Computed values

r2SCAN gives the As_{Ga}–O_{As} pair in zinc-blende GaAs (F4̄3m) (defect charge of -1) a net atomic charge from Bader analysis for one Ga atom 5.7 Å from the center of the defect of 0.64 e.
r2SCAN predicts that a Ptᵢ center in α-GaN (charge +4, atom: Ga with 4 N at 1.82 to 2.19 Å, 1 Pt at 2.45 Å and 1 Ga at 2.61 Å, 2.5 Å from the defect) has a ground-state partial charge on gallium from Bader analysis of 1.59 e and a Δq_Bader(Ga) relative to the pristine bulk of -0.02 e.
r2SCAN predicts that Ti on Ga's site next to interstitial O in beta-Ga2O3 (C2/m) (charge -1, on the Ga site with 6 O at 1.94 to 2.07 Å) has a net atomic charge from Bader analysis for one Ga atom 2.8 Å from the center of the defect of 1.91 e, a net atomic charge from Bader analysis for one O atom 3.0 Å from the center of the defect of -1.27 e, a mean QTAIM charge q(O) of 2 atoms 3.1 Å from the centre of the defect of -1.31 e, a net atomic charge from Bader analysis for one Ga atom 3.5 Å from the center of the defect of 2.00 e, a mean QTAIM charge q(O) of 2 atoms 3.5 Å from the centre of the defect of -1.31 e and a net atomic charge from Bader analysis for one Ga atom 3.9 Å from the center of the defect of 1.99 e.